Simulation summary

Ti$_{3}$VW$_{2}$Rh$_{3}$Ga$_{3}$ in No. 44 was studied in MACE-MPA-0 (machine-learned potential) (remark: not the ground state), where its transverse elastic wave velocity in the polycrystal equals 2.846 km/s and its elastic-constant Debye temperature T$_{D}$ equals 388.4 K.

Sr$_{4}$SiGeO$_{8}$ in No. 22 was studied in hybrid DFT (HSE06), where its transverse elastic wave velocity in the polycrystal equals 2.756 km/s and its elastic-constant Debye temperature T$_{D}$ equals 368.1 K.

Within DFT (PBEsol), Lu$_{3}$GaSiGe$_{3}$O$_{14}$ in No. 12 is found to have a transverse elastic wave velocity in the polycrystal of 3.707 km/s and an elastic-constant Debye temperature T$_{D}$ of 567.2 K.

Within DFT (PBEsol), CsCaI$_{3}$ in No. 63 is found to have a transverse elastic wave velocity in the polycrystal of 1.305 km/s and an elastic-constant Debye temperature T$_{D}$ of 124.4 K.

Within DFT (PBEsol), BaSrPdAg in No. 38 is found to have a transverse elastic wave velocity in the polycrystal of 1.617 km/s and an elastic-constant Debye temperature T$_{D}$ of 173.4 K.

Within DFT (r2SCAN), NiAu$_{2}$Ag in No. 8 is found to have a transverse elastic wave velocity in the polycrystal of 1.399 km/s and an elastic-constant Debye temperature T$_{D}$ of 188.2 K.

Within DFT (PBEsol), YCr$_{2}$SiP in No. 107 (remark: not the ground state) is found to have a transverse elastic wave velocity in the polycrystal of 3.571 km/s and an elastic-constant Debye temperature T$_{D}$ of 482.3 K.

Within hybrid DFT (HSE06), Sr$_{2}$AgHg in No. 38 is found to have a transverse elastic wave velocity in the polycrystal of 1.377 km/s and an elastic-constant Debye temperature T$_{D}$ of 141.9 K.

Within DFT (PBEsol), Sr$_{4}$AsSbBr$_{2}$ in No. 10 is found to have a transverse elastic wave velocity in the polycrystal of 1.933 km/s and an elastic-constant Debye temperature T$_{D}$ of 197.9 K.

Within DFT (r2SCAN), In$_{2}$Al$_{5}$Sb$_{7}$ in No. 160 is found to have a transverse elastic wave velocity in the polycrystal of 2.502 km/s and an elastic-constant Debye temperature T$_{D}$ of 263.6 K.

Within DFT (PBEsol), SiGeSe$_{4}$O$_{12}$ in No. 2 is found to have a transverse elastic wave velocity in the polycrystal of 2.675 km/s and an elastic-constant Debye temperature T$_{D}$ of 370.1 K.

Within SevenNet-l3i5 (machine-learned potential), MoPd3Se8 in R-3 is found to have a transverse elastic wave velocity in the polycrystal of 1.470 km/s and an elastic-constant Debye temperature T$_{D}$ of 181.9 K.